GeO [Pca21] by r2SCAN+rVV10 -> a 5.054 Å, cell parameter along the b axis 5.268 Å, length of lattice vector c 4.740 Å
ZnSn2 [Fm-3m] by r2SCAN meta-GGA -> a 6.685 Å
ZrBi [P4/nmm] by DFT (PBEsol) -> a 3.960 Å, length of lattice vector c 6.253 Å
Cr3Si-type PtV<sub>3</sub>, Hf-for-vanadium substitution (Hf<sub>V</sub>), dopant: Hf, 16.7% by r2SCAN meta-GGA -> a 4.895 Å, ⟨d⟩ from the doped site to its 14 NNs 2.857 Å, change in cell volume per atom 7.134 %
GeBrAt [P3m1], I substituting for At, 1 in 9 by r2SCAN+rVV10 -> a 4.172 Å, length of lattice vector c 6.661 Å, ⟨d⟩ from the doped site to its 3 NNs 2.993 Å, change in cell volume per atom -0.448 %
InZnTi<sub>4</sub>O<sub>2</sub> [P-6m2] by r2SCAN meta-GGA -> a 3.016 Å, length of lattice vector c 13.78 Å
Zn<sub>2</sub>Ag<sub>2</sub>Sr<sub>3</sub>P<sub>4</sub> [P-3m1], Se-for-P substitution (Se<sub>P</sub>) (4-fold site), site fraction 1/16 by r2SCAN meta-GGA -> a 4.318 Å, length of lattice vector c 15.29 Å, ⟨d⟩ from the doped site to its 4 NNs 2.843 Å, change in cell volume per atom 0.757 %
ordered Hf<sub>0.6</sub>Zr<sub>0.4</sub>S<sub>1.2</sub>Te<sub>0.8</sub> [Cm] by rVV10 -> a 23.20 Å, cell parameter along the b axis 3.768 Å, length of lattice vector c 9.421 Å, D<sub>calc</sub> 5.896 g/cm³, nearest-neighbor distance averaged over all atoms 2.644 Å, ∠(a, c) of the conventional cell 103.6 degrees
CdPb<sub>2</sub>Se<sub>2</sub>Te [P-3m1] by r2SCAN meta-GGA -> a 4.334 Å, length of lattice vector c 10.64 Å
AlGaMg<sub>3</sub>N<sub>4</sub> [Cc], Co-for-Al substitution (Co<sub>Al</sub>), site fraction 1/4 by HSE06 hybrid DFT -> a 10.07 Å, cell parameter along the b axis 7.163 Å, length of lattice vector c 5.539 Å, ⟨d⟩ from the doped site to its 4 NNs 1.976 Å, change in cell volume per atom 0.703 %
Y<sub>2</sub>CS [R-3m], Si-for-C substitution (Si<sub>C</sub>), site fraction 1/7 by r2SCAN meta-GGA -> a 3.772 Å, length of lattice vector c 19.16 Å, ⟨d⟩ from the doped site to its 6 NNs 2.738 Å, change in cell volume per atom 3.360 %
Ni<sub>5</sub>GeS<sub>2</sub> [I4/mmm] by r2SCAN+rVV10 -> a 3.532 Å, length of lattice vector c 17.07 Å
RhIrNb<sub>2</sub> [P4/mmm] by r2SCAN meta-GGA -> a 4.039 Å, length of lattice vector c 3.858 Å
VCsS<sub>2</sub>O<sub>8</sub> [P-3] by DFT (PBEsol) -> a 4.893 Å, length of lattice vector c 8.784 Å
wolframite-type WNiO<sub>4</sub>, Al-for-W substitution (Al<sub>W</sub>), dopant: Al, 25% by r2SCAN meta-GGA (remark: not the ground state) -> a 4.449 Å, cell parameter along the b axis 5.504 Å, length of lattice vector c 4.883 Å, ⟨d⟩ from the doped site to its 6 NNs 1.955 Å, change in cell volume per atom -6.000 %
ordered Ta<sub>0.5</sub>Nb<sub>0.5</sub>Ru<sub>3</sub> [I4/mmm], Hf-for-Ta substitution (Hf<sub>Ta</sub>), site fraction 1/4 by r2SCAN meta-GGA -> a 5.489 Å, length of lattice vector c 15.50 Å, ⟨d⟩ from the doped site to its 12 NNs 2.783 Å, change in cell volume per atom 0.539 %
Sc<sub>2</sub>CaSiN<sub>4</sub> [Cmcm] by r2SCAN meta-GGA -> a 3.125 Å, cell parameter along the b axis 11.00 Å, length of lattice vector c 11.00 Å
Al<sub>2</sub>GaAg<sub>3</sub> [Pmmn] by r2SCAN meta-GGA -> a 4.728 Å, cell parameter along the b axis 8.770 Å, length of lattice vector c 4.777 Å
kagome-staircase V<sub>2</sub>Ni<sub>3</sub>O<sub>8</sub>, Mo-for-vanadium substitution (Mo<sub>V</sub>), site fraction 1/4 by r2SCAN meta-GGA -> a 5.897 Å, cell parameter along the b axis 11.46 Å, length of lattice vector c 8.256 Å, ⟨d⟩ from the doped site to its 4 NNs 1.816 Å, change in cell volume per atom 1.837 %
Ir<sub>2</sub>Ta [I4<sub>1</sub>/amd] by r2SCAN meta-GGA -> a 3.893 Å, length of lattice vector c 24.10 Å, D<sub>calc</sub> 20.57 g/cm³, nearest-neighbor distance averaged over all atoms 2.721 Å, min. internuclear distance 2.704 Å
Au3Ag2 [I4/mmm] by r2SCAN meta-GGA -> a 2.910 Å, length of lattice vector c 20.57 Å, D<sub>calc</sub> 15.38 g/cm³, nearest-neighbor distance averaged over all atoms 2.900 Å, min. internuclear distance 2.898 Å
Zn<sub>3</sub>AuCa [C2/c] by r2SCAN meta-GGA -> a 5.781 Å, cell parameter along the b axis 11.48 Å, length of lattice vector c 5.771 Å
HgMnRb<sub>2</sub>Cl<sub>6</sub> [Fm-3m] by r2SCAN meta-GGA (remark: not the ground state) -> a 10.32 Å, D<sub>calc</sub> 3.858 g/cm³, nearest-neighbor distance averaged over all atoms 2.748 Å, min. internuclear distance 2.502 Å
2H-WTe<sub>2</sub> [P6<sub>3</sub>/mmc], Hf-for-W substitution (Hf<sub>W</sub>), site fraction 1/8 by r2SCAN+rVV10 -> a 3.578 Å, length of lattice vector c 14.11 Å, ⟨d⟩ from the doped site to its 6 NNs 2.822 Å, change in cell volume per atom 1.457 %